We ran one-shot HSE06 on r2SCAN+rVV10 orbitals and geometries on a free-standing HfO2 slab (parent phase: monoclinic P21/c, orientation: (111), cation layers: 5) (with 2 × (O replaced by NH) on each face per 49 Å² cell) (remark: not checked against measurements; sensitive to the arrangement of H; the k-mesh can miss a band edge) and found that its electron affinity (from the bulk band edge, mean of both faces) is 1.32 eV. When an isolated slab with 6 metal-atom layers built from bulk ferroelectric Pca21 Hf0.5Zr0.5O2 in the (111) orientation (polar axis c, Hf and Zr in alternate planes, 1×2 cell, with 2 × (OH⁻ added on the positive face and H⁺ added on the negative face) per 91 Å² cell) is calculated with one-shot HSE06 on r2SCAN+rVV10 orbitals and geometries (remark: not checked against measurements; sensitive to the arrangement of H; the k-mesh can miss a band edge), the electron affinity (from the bulk band edge, polarization's positive face) is 1.99 eV and the electron affinity (from the bulk band edge, polarization's negative face) is 1.35 eV. We ran HSE06 on r2SCAN+rVV10 geometries on a free-standing (111) film of 3 cation layers cut from polar orthorhombic (Pca21) ZrO2 (polar axis c, with 4 H2O taken up on each face and 1 × (H⁺ taken off on the positive face and H⁺ added on the negative face) per 46 Å² cell) (remark: not checked against measurements; some molecules are loosely bound and turn easily; sensitive to the arrangement of H; the k-mesh can miss a band edge) and found that its electron affinity (from the bulk band edge, polarization's positive face) is 1.37 eV and its electron affinity (from the bulk band edge, polarization's negative face) is 0.73 eV. When a freestanding anatase-phase (I41/amd) TiO2 nanosheet with (112) faces and 6 cation layers (with 1 H2O taken up on each face per 29 Å² cell) is calculated with r2SCAN+rVV10 (remark: not checked against measurements; sensitive to the arrangement of H; the k-mesh can miss a band edge), the electron affinity (from the bulk band edge, mean of both faces) is 4.80 eV.